Calculated properties

Formula & Symmetry & System & Method & Volume [Å³ per atom] \\
\hline
SnSiO4 & Cmmm & -1% biaxial strain in the (010) plane & SevenNet-l3i5 (machine-learned potential) & 10.0 \\
Ca2ZrSnO6 & I4/m & - & rigid-ion Morse (force field) & 12.9 \\